Calculated properties

cubic Laves phase YbFe2, zinc replacing iron (Zn(Fe)), substituted fraction x = 1/16 | HSE06 | density of states within about 0.4 eV of the Fermi level: 0.683 states/eV per atom | spin polarisation near the Fermi level: -73.25 % | net spin moment of the cell: 35.91 μB | largest spin moment on one atom: 2.801 μB
ScIrGa in #62 | OFR2 | density of states within about 0.4 eV of the Fermi level: 0.529 states/eV per atom
Zr5Ge3O in #193 | HSE06 | density of states within about 0.4 eV of the Fermi level: 0.345 states/eV per atom
SrAgZnSi2 in #119, aluminum replacing zinc (Al(Zn)), substituted fraction x = 1/5 | HSEsol | density of states within about 0.4 eV of the Fermi level: 0.183 states/eV per atom